Simulation summary

LAK on r2SCAN geometries predicts that an O atom (bonded to 2 In, 1 Ga and 1 Zn; 3.25 Å from the defect) at an O vacancy (charge 0; the missing O was bonded to 1 In, 1 Ga and 2 Zn; nearest metals Zn at 1.6 Å, In at 1.9 Å, Zn at 2.3 Å, Ga at 2.5 Å and Zn at 3.2 Å) in amorphous In-Ga-Zn oxide (In:Ga:Zn = 1:1:2) (remark: such values missed their lab check; a learned potential made the glass; it may ionize in a larger cell; includes a lasting rearrangement of the glass; the sign means little, as η is near 1) has a quadrupole coupling C_Q of ¹⁷O of -2.64 MHz.
HSE06+D3(BJ)//r2SCAN+rVV10 predicts that a cluster of 2 Ti atoms on a 1L h-BN sheet (unreacted with the surface) (remark: the same calculation in r2SCAN+rVV10 missed its lab check) has an energy of the heaped or upright form less the flat-lying form of 0.24 eV.
DFT-r2SCAN predicts that an H atom (neighbours Zn at 1.75 Å (which has 4 O), In at 1.89 Å (5 O); nearest O at 2.52 and 2.62 Å) at an O vacancy holding two H (charge 0; as two H on metals; the missing O was bonded to 2 In and 1 Ga; nearest metals Ga at 1.8 Å, In at 2.1 Å, Zn at 3.0 Å, In at 3.2 Å and Zn at 3.4 Å) in amorphous 5:1:6 indium-gallium-zinc oxide (remark: such values missed their lab check, which had only other elements; a learned potential made the glass; includes a lasting rearrangement of the glass) has a quadrupole coupling C_Q of ²H of 0.041 MHz and a field-gradient asymmetry η of 0.78.
ωB97M-V/SMD//B3LYP-D4 gives the aqueous oxidation of the Ge-Si bond of GeH(GeH3)2-SiH3 (a cluster model of SiGe) by HO2⁻ (3 further explicit waters, etchant at 1 mol/L, multistep oxidation) (remark: this method missed its lab check; ωB97M-V's barriers for Ge and SiGe are far above those from measured etch rates) a Gibbs energy barrier at 25 °C (largest rise from the reactants or any minimum reached first) of 45.9 kJ/mol, a log10 of the Eyring rate per bond in s⁻¹ (25 °C, 1 mol/L of etchant) of 4.8 and a log10 of the second-order Eyring rate constant per bond in L mol⁻¹ s⁻¹ (25 °C, dilute limit) of 4.8.
DFT-r2SCAN predicts that the In(Si)–V(Si) complex in silicon (at the lowest point of the migration energy curve) (remark: this method missed its lab check) has a lowest principal value of the elastic dipole (positive if it expands the crystal) (charge 0) of -16.5 eV, a middle principal value of the elastic dipole (positive if it expands the crystal) (charge 0) of -5.0 eV and a highest principal value of the elastic dipole (positive if it expands the crystal) (charge 0) of 0.7 eV.
DFT-HSE06 predicts that interstitial O2 in a-InGaZnO4 (cooling rate 3 K/ps) (E_F = E_C, O2 gas reference, site bordering a void, molecular O2 with S = 1 for q = 0, O–Zn bond length 2.43 Å, other O without metal bonds) (remark: a learned potential made the glass; not checked against measurements, and a related check on crystals missed; without dispersion; one site in one model; includes a lasting rearrangement of the glass) has a formation energy (charge 0) of 1.13 eV.
PBEsol ΔSCF on r2SCAN+rVV10 geometries predicts that a C atom (in C2H5; bonded to 2 H and C, and to 3 W of the surface; one of 2 alike) of reacted AlEt3 (split into C2H5Al (on W) and 2 × C2H5 (on W)) on clean W(110) (adsorbed at an areal density of 0.88/nm²) (remark: its lab check passed, but had no case like this; other products may be lower) has a core-level C 1s binding energy (from the Fermi level, calibrated to one measured line) of 285.09 eV.
PW6B95-D3(BJ)//ωB97X-D3(BJ) gives the gas-phase protolysis Ti(N(CH3)2)3Cp + HCl → Ti(N(CH3)2)2CpCl + HN(CH3)2 (remark: the same calculation in ωB97M-V missed its lab check on transition metals' reaction enthalpies) a reaction enthalpy at 298 K of -109.1 kJ/mol.
RPBE on r2SCAN+rVV10 geometries predicts that isolated Ni atom on a suspended pristine 1H-MoS2 monolayer (remark: the same calculation in r2SCAN+rVV10 missed its lab check) has a binding energy (at its deepest site, against the free atom, positive if bound) of 2.65 eV and an energy relative to the free atom (at the transition state for passing through) of 1.20 eV.
harmonic transition-state theory on rev-vdW-DF2 gives *IrO(CH2CHCH2) → *Ir(CH2CHCH2) + *O over Ir(211) (remark: this method missed its lab check on barriers; the barrier may be too low, as DFT didn't follow the whole path) a log10 of the forward rate constant in s⁻¹ (200 °C) of 8.5, a log10 of the forward rate constant in s⁻¹ (300 °C) of 9.4, a log10 of the forward rate constant in s⁻¹ (400 °C) of 10.0 and a log10 of the backward rate constant in s⁻¹ (300 °C, per site at unit coverages) of 3.1.
rev-vdW-DF2 predicts that CFO/Cu(111) has a net Bader charge on the adsorbate of -0.50 e, a work function change on adsorption (one adsorbate per 0.9 nm²) of 0.40 eV and a highest harmonic wavenumber of the adsorbate of 1538 cm-1.
PBE0-D3(BJ) gives gaseous N2H4 a N-H distance of 1.01 Å and a N-N distance of 1.42 Å.
DFT-r2SCAN predicts that an In atom (bonded to 6 O; 3.54 Å from the defect) at an O vacancy (charge 0; the missing O was bonded to 1 In and 2 Ga; nearest metals Ga at 2.0 Å, In at 2.0 Å, Ga at 2.7 Å, Ga at 3.2 Å and In at 3.5 Å) in amorphous In-Ga oxide (In:Ga = 3:1) (remark: not checked against measurements; a learned potential made the glass; with the core hole its sign may differ) has an initial-state In 1s binding-energy shift (relative to its element's mean in the defect-free film) of 0.44 eV and an initial-state In 1s binding-energy shift (relative to the same atom without the defect) of -0.12 eV.
DFT-HSE06 predicts that Ga on Te's site in free-standing monolayer 2H-MoTe2 (remark: the spin is unsure; such sites, shapes and spins missed their lab check) has a net spin moment (charge +1) of 0.0 μB.
r2SCAN-D4//ωB97X-D3(BJ) predicts that the reactant complex of the gas-phase protolysis Nb((CH3)3CN)(N(CH3)2)3 + HCOOH → Nb((CH3)3CN)(N(CH3)2)2(HCOO) + HN(CH3)2 (singlet spin state) (remark: not checked against measurements) has an enthalpy at 298 K relative to the separated reactants of -53.3 kJ/mol.
PBEsol on HSE06 geometries gives the O(i)–O(i) complex in ordered Hf0.5Zr0.5O2 (Pc, No. 7) (polar orthorhombic phase, Hf and Zr in alternate (001) planes, charge +1, spin 1/2, about C1 symmetry, nucleus: O with 2 Hf at 2.04 to 2.15 Å and 1 Zr at 2.19 Å, 2.44 Å from the atom with the most spin) (remark: this charge is never the stable one) an isotropic ¹⁷O hyperfine coupling a of -5.15 MHz, an axial ¹⁷O hyperfine coupling b (A∥ = a + 2b) of -12.4 MHz, a quadrupole coupling eQVzz/h of ¹⁷O of 0.95 MHz and a net spin on the atom (in its Voronoi cell) of 0.079 electrons.
PBEsol on r2SCAN+rVV10 geometries gives perovskite-phase SrTiO3 with La occupying 4 of the Sr sites and Ga occupying 4 of the Ti sites in 8 formula units (one special quasirandom structure, stress-free, space group P1, pseudo-cubic axes ordered a ≤ b ≤ c) (remark: not checked against measurements) a mean Born effective charge of Ti along a of 6.20 e, a mean Born effective charge of Ti along b of 6.09 e, a mean Born effective charge of Ti along c of 6.18 e, a mean Born effective charge of Ga along a of 3.70 e, a mean Born effective charge of Ga along b of 3.70 e and a mean Born effective charge of Ga along c of 3.72 e.
B3LYP-D4/C-PCM predicts that the intermediate in the aqueous cleavage of the Si-C bond of Si(OH)3-CH2OH (a cluster model of a low-k film, as made or after a plasma) by HF (3 further explicit waters, etchant at 1 mol/L, associative path; at this point: adduct) has a Si-C distance (bond to the leaving group) of 1.899 Å, a Si-F distance (new bond) of 1.691 Å and an angle between the new bond and the bond to the leaving group of 93 degrees.
LAK ΔSCF on r2SCAN geometries gives a Ga atom (neighbours O at 1.82, 1.86, 1.91, 2.06 and 2.15 Å; nearest metal Zn at 2.66 Å) in amorphous 2:1:3 indium-gallium-zinc oxide (pristine, quenched model 2) (remark: not checked against measurements; a learned potential made the glass) a core-level Ga 2p binding-energy shift (relative to its element's mean in the defect-free film) of -0.11 eV.
RPBE gives an O vacancy near an interface of the HfO2/SiO2/Si(110) stack (1.9 Å into the amorphous SiO2 from interface 1, the upper (110) face of Si against SiO2, total charge 0, reaction: Si-Si + H2 → Si-H + H-Si) (remark: one path at one site in one model; not checked against measurements) an energy of the initial state relative to the neutral site alone and H2 in the gas of 0.82 eV, an energy of the transition state relative to the neutral site alone and H2 in the gas of 2.68 eV and an energy of the final state relative to the neutral site alone and H2 in the gas of 0.41 eV.
ωB97X-D3(BJ) gives gaseous BFI2⁺ (doublet, rearranged, cation of: fluorodiiodoborane) a zero-point energy of 0.200 eV.
B2GP-PLYP-D3(BJ)//ωB97X-D3(BJ) predicts that the gas-phase dissociative electron attachment e⁻ + Fe(OH)(Me-amd) → Fe(Me-amd) + OH⁻ (Me-amd: N,N'-dimethylacetamidinato) (remark: not checked against measurements; a ground state's spin is unsure) has a thermochemical threshold energy at 0 K of 2.97 eV.
ωB97M(2)//PBE0-D3(BJ) gives the gas-phase reaction P(OMe)3 + H2O → P(OH)(OMe)2 + MeOH (remark: not checked against measurements) a reaction enthalpy at 298 K of 8.0 kJ/mol.
scalar-relativistic CCSD(T) gives the Ca–Ta pair (neutral atoms, isolated) (lowest-energy state found, zero impact parameter, as a function of c.m. collision energy) (remark: not checked against measurements; lacks spin-orbit coupling, which matters here) a distance of closest approach (at 3 eV) of 1.956 Å, a distance of closest approach (at 10 eV) of 1.642 Å, a distance of closest approach (at 30 eV) of 1.374 Å and a distance of closest approach (at 100 eV) of 1.081 Å.
LDA on r2SCAN geometries gives 1/3[-1100](0001) slip in silicon carbide (P63mc, No. 186) (glide set of the 4H polytype, with 10×10²⁰ conduction electrons per cubic centimetre) (remark: not checked against measurements) a unstable stacking fault energy (relaxed only along the normal) of 3031 mJ/m² and a fault energy after the whole slip (relaxed only along the normal) of -32.8 mJ/m².
r2SCAN-D4/SMD//B3LYP-D4 predicts that the reaction of SiF(OSiH3)3 with H2O2 in water to give HF and Si(OOH)(OSiH3)3 (1 mol dm⁻³ in pure water, undissociated forms, no explicit solvent) (remark: checked against only a few measurements; the continuum hydrates HF too weakly) has a Gibbs energy of reaction at 25 °C of 57.7 kJ/mol.
binary-encounter-Bethe (BEB) theory on Hartree-Fock orbitals with an ωB97M-V threshold predicts that gaseous MnO (name: manganese monoxide) (remark: not checked against measurements; its ionization threshold is unsure; Hartree-Fock's electronic state may differ from DFT's) has an electron-impact ionization rate coefficient (Maxwellian electrons, kT = 2 eV) of 2.5e-16 m³/s, an electron-impact ionization rate coefficient (Maxwellian electrons, kT = 3 eV) of 1.5e-15 m³/s, an electron-impact ionization rate coefficient (Maxwellian electrons, kT = 5 eV) of 7.9e-15 m³/s and an electron-impact ionization rate coefficient (Maxwellian electrons, kT = 10 eV) of 3.5e-14 m³/s.
ωB97M-V//ωB97X-D3(BJ) gives gaseous ZrCl(OH)2 (name: chlorodihydroxozirconium) (remark: not checked against measurements) a vertical ionization energy of 7.07 eV, an adiabatic ionization energy of 6.87 eV, a vertical electron affinity of 0.45 eV, an adiabatic electron affinity of 0.59 eV and an anion vertical detachment energy of 1.08 eV.
BEEF-vdW on rev-vdW-DF2 geometries gives an ordered monolayer of the phosphonic acid C18H39O3P (R-PO(OH)2 → RPO3H* + ½ H2, R = octadecyl) on bare Mo(110) (4.77 molecules per nm², 1 per cell) (remark: this kind of calculation missed its lab check; such changes were mostly too negative) a change in work function on coating of -2.57 eV.
transition-state theory on HSE06-D3(BJ)//r2SCAN+rVV10 gives the reaction [CHO2]* + Mo(CO)6 → [CHO2]Mo(CO)5* + CO at a full inhibitor layer of HCOOH (bound by HCOOH + OH* → CHO2* + H2O; 4.1 per nm²) on a-SiO2 with an OH site density of 4.1 sites/nm² (supercell area 1.45 nm², p_gas = 10 Pa) (remark: not checked against measurements; one patch of a glass that a learned potential made; the slab has a lower form; with estimated vibrations) a Arrhenius activation energy of desorption of the gaseous product (250 °C) of 0.12 eV and a log10 of the rate constant of desorption of the gaseous product in s⁻¹ (250 °C) of 12.4.
DFT-r2SCAN predicts that antipolar orthorhombic (Pbca) HfO2 with Lu on 12.5% of the cation sites and Nb on 12.5% of the cation sites (stress-free, one quasi-random Hf24Lu4Nb4O64 cell) (remark: not checked against measurements) has an energy relative to the polar Pca21 phase of -12.6 meV per formula unit.
optB88-vdW//r2SCAN+rVV10 predicts that the reaction OH* + Hacac → acac* + H2O (Hacac = acetylacetone (enol)) on Cu2O(100) with 5.6 bridging OH per nm² (a model of copper's native oxide) (1.43 nm² cell) (remark: not checked against measurements) has a reaction energy (from the separated reactants to the adsorbed products) of -0.38 eV, a reaction energy (from the separated reactants to the separated products) of -0.25 eV and a desorption energy of the gaseous product of 0.13 eV.